Simulation summary

- bare Cu(111) surface, ordered monolayer of the phosphonic acid C12H27O3P (R-PO(OH)2 → RPO3H* + ½ H2, R = dodecyl), grafting density 5.21 molecules/nm², 2 per simulation cell: rev-vdW-DF2 (remark: this kind of calculation missed its lab check; such tilts were far too large) average inclination of the tails to the substrate normal 29.5 deg